Simulation summary

At the PBEsol level, the point defect Ti_Zn[0] in tetragonal Sc₂TiZnN in P4/mmm (30-atom host supercell, chemical potentials taken from the elemental phases) shows a ΔEf of 2.0 eV.

At the SevenNet-0 (machine-learned potential) level, the point defect Oᵢ[0] in monoclinic ScPtIn₂ in C2/m (32-atom host supercell, chemical potentials taken from the elemental phases) (remark: doubtful: it relaxed to a cell whose proportions differ from the given one's by over 8%) shows a ΔEf of -2.2 eV.

At the HSE06 level, a neutral Hf-on-Al antisite in HfAuAl in F-43m (48-atom cell, from the pure elements) (remark: doubtful: it includes the strain energy of another functional's geometry) shows a ΔEf of 3.1 eV.

According to r²SCAN+SOC, the point defect V_N[0] (next to 3 Mo, 1 Ta and 2 W) in monoclinic TaWMo₂N₄ in C2 (24-atom host supercell, chemical potentials taken from the elemental phases) (remark: doubtful: it includes the strain energy of another functional's geometry) has a ΔEf of 0.9 eV.